Computed values

formula, symmetry, case, theory, remark, result
BaO6PbTi2, Pmm2, -, MACE-MPA-0 (machine-learned potential), -, formation energy -2.85 eV per atom
alpha-F2HK, -, uniaxial [110] strain of -0.75%, PBEsol, -, total energy per atom referenced to zero strain 0.246 meV per atom; uniaxial stress σ (positive in tension) -0.418 GPa
HfS2Se2Sn, P3m1, "-2.25% [11-20] uniaxial strain, lateral dimensions fixed", SevenNet-l3i5+D3(BJ) (machine-learned potential), without LO-TO splitting, highest optical phonon frequency at Γ 322 cm-1
ordered Sn0.2Ge0.2Si0.6, R3m, under biaxial strain of +1% in the (0001) plane, GFN1-xTB (tight binding), -, total energy per atom referenced to zero strain 1.546 meV per atom; ⟨σ_∥⟩ (tension positive) 1.155 GPa
YScGaN3, C2/m, -, PBE, -, calculated bandgap energy 0.74 eV
AsCa3Sb, Pm-3m, -, vdW-DF-C09, -, min. optical phonon freq. at Γ (imag. as negative) -52.49 cm-1
NbS3SeTi, P3m1, -, PET-OMAD-S (machine-learned potential), doubtful: it includes the strain energy of another functional's geometry, formation energy -1.17 eV per atom
AlBGaN3, P3m1, -, PET-OMAD-S (machine-learned potential), -, min. optical phonon freq. at Γ (imag. as negative) 139.1 cm-1
C5Ti4W, R-3m, under biaxial strain of -0.8% in the (0001) plane, LDA, -, D(E) averaged from about 0.2 eV below to about 0.2 eV above E_F 0.243 states/eV per atom
ordered W0.25Mo0.75S2, Pmm2, under biaxial strain of -2.4% in the (010) plane, GFN1-xTB (tight binding), doubtful: it relaxed to a cell whose proportions differ from the given one's by over 8%, harmonic mean of the directional hole effective masses 1.050 m_0; total energy per atom referenced to zero strain 13.21 meV per atom; ⟨σ_∥⟩ (tension positive) -5.230 GPa
ordered Sn0.5Ge0.25Si0.25, P-4m2, under biaxial strain of -1.5% in the (001) plane, PBEsol, -, atomic volume 27.3 Å3/atom
GaN3Sc2, P-3m1, -, HSE06, -, calculated bandgap energy 1.92 eV